ordered NiGe0.5Si0.5 (space group Pmm2, No. 25) (+1.6% uniaxial strain along [001]) was studied in DFT-LDA, where its N(E) within ~0.2 eV of E_F equals 0.316 states/eV per atom and its Fermi-surface average of v_F equals 5.931 10⁵ m/s.

Within SCAN, Pt5InP (space group P4/mmm, No. 123) (+1% biaxial strain in the (110) plane) is found to have a N(E) within ~0.2 eV of E_F of 0.213 states/eV per atom.

Within r2SCAN meta-GGA, LiZn (space group Pm-3m) is found to have a N(E) within ~0.2 eV of E_F of 0.282 states/eV per atom and a Fermi-surface average of v_F of 11.50 10⁵ m/s.

Within DFT (PBE), ordered ZrSi0.25Ge0.75 (space group Pmm2, No. 25) is found to have a N(E) within ~0.2 eV of E_F of 0.349 states/eV per atom.

TaVN2 (space group Imm2, No. 44) (on the lattice of TaNbN2) was studied in rSCAN, where its N(E) within ~0.2 eV of E_F equals 0.074 states/eV per atom.

Ba2ZrNbO6 (space group P4/mmm, No. 123) (-2% uniaxial strain along [100]) was studied in DFT (PBE), where its N(E) within ~0.2 eV of E_F equals 0.233 states/eV per atom, its E(ε) − E(0) equals 4.886 meV per atom and its σ (uniaxial, tension positive) equals -5.709 GPa.

Within optB86b-vdW, perovskite-type Mn4C (remark: doubtful) is found to have a N(E) within ~0.2 eV of E_F of 0.810 states/eV per atom and a largest single-site spin moment (m_max) of 3.159 μ_B.

Within DFT (PBEsol), Ca3Pb (space group Pm-3m) (+1.6% uniaxial strain along [001]) (remark: doubtful) is found to have a N(E) within ~0.2 eV of E_F of 0.289 states/eV per atom.

Within DFT (PBEsol), Nb4CN3 (space group Cmmm) (+2.25% shear strain between [001] and [010]) is found to have a N(E) within ~0.2 eV of E_F of 0.401 states/eV per atom, an E(ε) − E(0) of 2.217 meV per atom and a σ_shear of 2.934 GPa.

ReCl6 (rhenium hexachloride) (space group R-3, No. 148) (at 6 GPa) was studied in DFT-LDA, where its N(E) within ~0.2 eV of E_F equals 0.693 states/eV per atom and its largest single-site spin moment (m_max) equals 0.000 μ_B.

Within DFT (PBE), PtPd2NiGe4 (space group Pm, No. 6) (-0.75% biaxial strain in the (001) plane) is found to have a N(E) within ~0.2 eV of E_F of 0.344 states/eV per atom, an E(ε) − E(0) of 0.986 meV per atom and an average in-plane stress (σ_xx + σ_yy)/2 (tensile > 0) of -1.246 GPa.

Within rev-vdW-DF2, MoPI (space group P-6m2) (at 1.5 GPa) is found to have a N(E) within ~0.2 eV of E_F of 0.767 states/eV per atom.

epsilon-Cu3Sn (space group Pmmn, No. 59) (-2.4% biaxial strain in the (001) plane) was studied in DFT (PBEsol), where its N(E) within ~0.2 eV of E_F equals 0.262 states/eV per atom, its E(ε) − E(0) equals 8.347 meV per atom and its average in-plane stress (σ_xx + σ_yy)/2 (tensile > 0) equals -3.942 GPa.

Within r2SCAN meta-GGA, Hf2NbTa2C5 (space group Imm2, No. 44) (+1.5% shear strain between [100] and [001]) (remark: doubtful: the k-mesh, or the interpolation on it, may be too coarse) is found to have a N(E) within ~0.2 eV of E_F of 0.287 states/eV per atom.

Within DFT (PBE), PtAuNiAl (space group Pmmm, No. 47) (at 9 GPa) (remark: doubtful) is found to have a N(E) within ~0.2 eV of E_F of 0.230 states/eV per atom.

KVOSe (space group Pmm2) was studied in DFT-LDA, where its N(E) within ~0.2 eV of E_F equals 0.458 states/eV per atom, its Fermi-surface average of v_F equals 2.371 10⁵ m/s, its spin polarization around the Fermi energy equals 98.71 % and its largest single-site spin moment (m_max) equals 1.714 μ_B.

Mn3ZnN (space group Pm-3m, No. 221) (-3% biaxial strain in the (001) plane) was studied in r2SCAN meta-GGA, where its N(E) within ~0.2 eV of E_F equals 0.600 states/eV per atom, its spin polarization around the Fermi energy equals -24.19 % and its largest single-site spin moment (m_max) equals 2.831 μ_B. Experimentally, unstrained Mn3ZnN (cubic, Pm-3m) has an ordered moment of 0.617 μB (for Mn, 4.2 K, Mn I site).

Within r2SCAN meta-GGA, Ge (germanium) (space group Ia-3, No. 206) is found to have a N(E) within ~0.2 eV of E_F of 0.132 states/eV per atom.

Zr2CSi (space group Pmmn, No. 59) was studied in DFT-LDA, where its N(E) within ~0.2 eV of E_F equals 0.281 states/eV per atom.

Within DFT (PBEsol), ordered Ta0.5Nb0.5P (space group Pmm2, No. 25) (+1% uniaxial strain along [100], other dimensions held) is found to have a N(E) within ~0.2 eV of E_F of 0.184 states/eV per atom, an E(ε) − E(0) of 1.249 meV per atom and a σ (uniaxial, tension positive) of 2.900 GPa.

Within PBE+D3, Na4PNF2 (space group P3m1, No. 156) is found to have a N(E) within ~0.2 eV of E_F of 0.189 states/eV per atom.

Co5Ni2Cu (space group P3m1, No. 156) was studied in r2SCAN meta-GGA, where its N(E) within ~0.2 eV of E_F equals 0.762 states/eV per atom, its spin polarization around the Fermi energy equals -64.99 % and its largest single-site spin moment (m_max) equals 1.899 μ_B.

Ag3In3SnSb (space group Pm, No. 6) was studied in r2SCAN meta-GGA, where its N(E) within ~0.2 eV of E_F equals 0.362 states/eV per atom.

AgAu4Al (space group P-6m2, No. 187) (on the lattice of AgAu4In) was studied in DFT (PBEsol), where its N(E) within ~0.2 eV of E_F equals 0.297 states/eV per atom.